[HSE06] Sr2Ir2AlSi (space group P4mm): density of electronic states g(E) within roughly 0.2 eV on either side of the Fermi level = 0.438 states/eV per atom, GH = 39.60 GPa, Young's modulus E in the Hill approximation = 91.82 GPa, second-order elastic constant C11 = 176.7 GPa, second-order elastic constant C12 = 45.91 GPa, second-order elastic constant C13 = 20.44 GPa
[GFN1-xTB (tight binding)] B5N2As2Sb (space group R3m): computed bandgap = 0.00 eV
[PBEsol] Pb6CdSTe6 (space group R3m, No. 160), +0.75% (0001) biaxial strain: average volume per atom = 31.4 A^3/atom
[r²SCAN] Cd2SSe (space group R3m, No. 160), +3% (0001) biaxial strain: strain energy per atom = 12.86 meV per atom, ⟨σ∥⟩ (tension positive) = 2.634 GPa
[PBEsol] KRbGa2F6 (space group P1, No. 1): GH = 9.56 GPa, Young's modulus E in the Hill approximation = 24.56 GPa, highest Γ-point phonon frequency of the simulation cell = 571.4 1/cm, enthalpy of mixing ΔH_mix from the P-1 end members RbGaF3 and KGaF3 = 1.889 meV per atom, VRH Poisson's ratio = 0.285, longitudinal sound speed in the polycrystalline material = 3.039 km s⁻¹
[PBEsol] Nb2ZrTiN4 (space group P3m1): ρ(300 K) = 51.1 micro-ohm cm
[r²SCAN] Cs2SnZn2Te4 (space group C2/m, No. 12): lowest optical phonon frequency at Γ (imaginary shown as negative) = 40.08 1/cm
[r²SCAN] CuGaSe2 (space group P42/m, No. 84): computed bandgap = 1.90 eV [measured: CuGaSe2 (chalcopyrite, I-42d): band gap 1.68 eV (300 K)]
[r²SCAN] TiOsTe (space group F-43m, No. 216): density = 10.51 g cm⁻³, average nearest-neighbor distance ⟨dNN⟩ = 2.658 Å, a-axis lattice constant = 6.138 Å, mean distance d_avg of the 8 nearest atoms from the Os site = 2.658 Å
[r²SCAN] AgAuCu2Sn8 (space group I4/mmm, No. 139): average volume per atom = 23.8 A^3/atom
[MACE-MPA-0 (machine-learned potential)] In2Au3As5 (space group R3m, No. 160): average volume per atom = 27.1 A^3/atom
[PET-OMAD-S (machine-learned potential)] ZrZnAl2 (space group P4/mmm, No. 123), in the ZrAuAl2 lattice: lowest optical phonon frequency at Γ (imaginary shown as negative) = 140.0 1/cm